DFT results

Formula; Symmetry; Method; Result
K3Tl3CrBr8; C2/m; r²SCAN+U+rVV10; site moments (Cr) 3.62 μB
Sc2TiAl; P4/mmm; r2SCAN; "site moments (Sc) 0.32 μB; site moments (Ti) 1.35 μB; site moments (Al) -0.08 μB"